Calculated properties

MgNi$_{2}$Sb [No. 225] was studied in DFT-r2SCAN, where its mass density equals 7.67 g/cc, its energy relative to competing phases equals 127 meV/atom, its E$_{coh}$ per atom equals 3.59 eV per atom and its DOS(E$_{F}$) equals 0.39 per eV per atom. Lu$_{4}$NbTl$_{3}$ [No. 140] was studied in DFT-r2SCAN, where its mass density equals 11.97 g/cc, its energy relative to competing phases equals 79 meV/atom, its E$_{coh}$ per atom equals 3.99 eV per atom and its DOS(E$_{F}$) equals 0.65 per eV per atom. Within r²SCAN+rVV10, RbCu$_{3}$O$_{4}$ [No. 65] is found to have a mass density of 4.51 g/cc, an energy relative to competing phases of 69 meV/atom, an E$_{coh}$ per atom of 3.98 eV per atom and a DOS(E$_{F}$) of 0.02 per eV per atom. Experiment gives KLaO2 (R-3m) a density of 4.68 g/cm³ (α-NaFeO2 type, powder, directly measured, not X-ray density). Within DFT-PBE, KLaO$_{2}$ [No. 166] is found to have a mass density of 4.59 g/cc, an energy relative to competing phases of -104 meV/atom and an E$_{coh}$ per atom of 5.47 eV per atom. Y4N2S3 [C2/m] was studied in DFT-PBE, where its mass density equals 4.15 g/cc, its energy relative to competing phases equals -25 meV/atom and its E$_{coh}$ per atom equals 6.02 eV per atom. Cs$_{4}$PdSn$_{4}$ [No. 15] was studied in DFT-PBE, where its mass density equals 4.67 g/cc, its energy relative to competing phases equals -13 meV/atom and its E$_{coh}$ per atom equals 2.50 eV per atom. Within r²SCAN+D4, (H$_{2}$SO$_{4}$)(N$_{3}$S$_{4}$)(HSO$_{4}$) [No. 1] is found to have a mass density of 2.14 g/cc and an energy relative to competing phases of 160 meV/atom. Within DFT-PBE, AuVS$_{2}$ [No. 194] is found to have a mass density of 7.61 g/cc, an energy relative to competing phases of -47 meV/atom, an E$_{coh}$ per atom of 4.36 eV per atom and a DOS(E$_{F}$) of 0.08 per eV per atom. Within DFT-r2SCAN, ordered Cs$_{0.4}$Li$_{0.6}$I [No. 12] is found to have a mass density of 3.87 g/cc, an energy relative to competing phases of 5 meV/atom and an E$_{coh}$ per atom of 2.79 eV per atom. Within r²SCAN+U+rVV10, Rb$_{3}$NaMnCl$_{6}$ [No. 166] is found to have a mass density of 2.67 g/cc and an energy relative to competing phases of 60 meV/atom. Experiment gives P (molecular P4) a density of 1.82 g/cm³. Experiment gives P (phase not stated) a cohesive energy of 3.43 eV per atom (0 K). Within r²SCAN+rVV10, P [P6/mmm] is found to have a mass density of 3.53 g/cc, an energy relative to competing phases of 526 meV/atom, an E$_{coh}$ per atom of 3.02 eV per atom and a DOS(E$_{F}$) of 0.39 per eV per atom. V$_{5}$Ga$_{2}$Ge [No. 140] (non-spin-polarized) was studied in DFT-PBE, where its mass density equals 6.92 g/cc, its E$_{coh}$ per atom equals 4.72 eV per atom and its DOS(E$_{F}$) equals 0.91 per eV per atom.